First-principles data

Formula; Space group; Method; Result
TiPd8; I4/mmm; DFT (r2SCAN); "average net Bader charge per Ti atom 1.63 e; average net Bader charge per Pd atom -0.20 e"
Y₂GeMoO₈; No. 82; DFT (r2SCAN); "average net Bader charge per Y atom 2.31 e; average net Bader charge per Ge atom 2.46 e; average net Bader charge per Mo atom 2.82 e; average net Bader charge per O atom -1.24 e"
Cs₂CO₃; No. 194; DFT (r2SCAN); "average net Bader charge per Cs atom 0.88 e; average net Bader charge per C atom 2.30 e; average net Bader charge per O atom -1.36 e"
Sr₂Ag₄Ga₃Sn; No. 115; DFT (r2SCAN); "average net Bader charge per Sr atom 1.42 e; average net Bader charge per Ag atom -0.62 e; average net Bader charge per Ga atom -0.08 e; average net Bader charge per Sn atom -0.11 e"
IrNb₉S₂₀; No. 2; r²SCAN+rVV10; "average net Bader charge per Ir atom 0.51 e; average net Bader charge per Nb atom 1.82 e; average net Bader charge per S atom -0.85 e"
BaAsN; No. 187; r²SCAN+rVV10; "average net Bader charge per Ba atom 1.37 e; average net Bader charge per As atom -1.03 e; average net Bader charge per N atom -0.33 e"
Y₂SnN; No. 194; DFT (r2SCAN); "average net Bader charge per Y atom 1.65 e; average net Bader charge per Sn atom -1.24 e; average net Bader charge per N atom -2.06 e"
Y₂ScZrSb₄; No. 10; r²SCAN+rVV10; "average net Bader charge per Y atom 1.69 e; average net Bader charge per Sc atom 1.58 e; average net Bader charge per Zr atom 1.58 e; average net Bader charge per Sb atom -1.64 e"
Ba₄In₂N; No. 141; DFT (r2SCAN); "average net Bader charge per Ba atom 1.13 e; average net Bader charge per In atom -1.33 e; average net Bader charge per N atom -1.85 e"
YRhGa₄; No. 51; DFT (r2SCAN); "average net Bader charge per Y atom 1.62 e; average net Bader charge per Rh atom -1.16 e; average net Bader charge per Ga atom -0.11 e"
Mg14CrSb; P-6m2; DFT (r2SCAN); "average net Bader charge per Cr atom -3.61 e; average net Bader charge per Sb atom -2.68 e"
Rb₅Te₂Cl₂; No. 64; r²SCAN+rVV10; "average net Bader charge per Rb atom 0.80 e; average net Bader charge per Te atom -1.12 e; average net Bader charge per Cl atom -0.88 e"